[r2SCAN+rVV10 with independent particles and HSE06's gap] Y6PtBr10 (yttrium platinum bromide) (space group P-1, triclinic): ion-clamped dielectric constant within the independent-particle approximation (IPA) = 6.46, spread in the absorption edge across light polarizations = 0.13 eV, theoretical maximum solar cell efficiency for a film 30 nm thick = 15.6 %, α(589 nm) = 18.37 per μm